Calculated properties

| formula | space group | method | remark | formation energy [eV/atom] | experiment |
|---|---|---|---|---|---|
| In4GaAs3Sb2 | Cm, no. 8 | PBEsol | - | -0.1 | - |
| NiAl6 | R-3 | HSE06 | doubtful: it includes the strain energy of another functional's geometry | -0.1 | - |
| AgGaSe2O8 | C2/m, no. 12 | HSE06 | - | -0.9 | - |
| Pb2HfZrO6 | R-3, no. 148 | MACE-MPA-0 (machine-learned potential) | - | -2.7 | - |
| tetragonal Cs2AgF4 | - | PBEsol | - | -2.1 | - |
| AuBi2F12 | P-1, no. 2 | LDA | doubtful: it includes the strain energy of another functional's geometry | -1.8 | - |
| Zr3CrO | Cmcm, no. 63 | r²SCAN | - | -1.0 | - |
| PtAl3 | Pnma, no. 62 | LDA | doubtful: it includes the strain energy of another functional's geometry | -0.7 | - |
| Cr2Ga2SeS5 | Cm | vdW-DF2 | - | -0.8 | - |
| Mg5STe4 | I-4m2, no. 119 | PET-MAD-S 1.6+D3(BJ) (machine-learned potential) | - | -1.2 | - |
| Hf3TiN | Amm2, no. 38 | PBEsol | doubtful: it relaxed to a cell whose proportions differ from the given one's by over 8% | -0.8 | - |
| Zr2Ge | I4/mcm, no. 140 | HSE06 | doubtful: it includes the strain energy of another functional's geometry | -0.8 | - |
| MnPtSe4 | C2/m, no. 12 | MACE-MPA-0 (machine-learned potential) | not the ground state; doubtful: it includes the strain energy of another functional's geometry | -0.4 | - |
| MgTi3O6 | R-3, no. 148 | LDA | doubtful: it includes the strain energy of another functional's geometry | -3.3 | - |
| Zr5NbC5 | C2/m, no. 12 | r²SCAN | - | -0.9 | - |
| Ni2Nb4S8Te3Se | P1 | PET-OMat-S (machine-learned potential) | doubtful: it includes the strain energy of another functional's geometry | -0.7 | - |
| Sr5Pb3O8 | Imm2 | SCAN | doubtful: it includes the strain energy of another functional's geometry | -2.4 | - |
| MgInBi | F-43m, no. 216 | WC | doubtful: it includes the strain energy of another functional's geometry | -0.1 | - |
| Cs4Au4I7Br5 | Cmm2, no. 35 | WC | doubtful: it includes the strain energy of another functional's geometry | -0.9 | - |
| AuAg | P-3m1, no. 164 | HSE06 | doubtful: it includes the strain energy of another functional's geometry | 0.0 | Ag0.5Au0.5 (alloy, Fm-3m): formation enthalpy = -0.95 kcal/mol, or -0.0412 eV/atom (solid solution) |
| VW2GeSi5 | I4mm, no. 107 | PET-OMat-S (machine-learned potential) | - | -0.3 | - |
| PdCuGa | I4mm | r²SCAN | - | -0.3 | - |
| Pd3Au2Mg | Cmmm, no. 65 | r2SCAN-L | doubtful: it includes the strain energy of another functional's geometry | -0.3 | - |
| Ca6PdAu5 | Cmmm, no. 65 | SevenNet-0 (machine-learned potential) | - | -0.8 | - |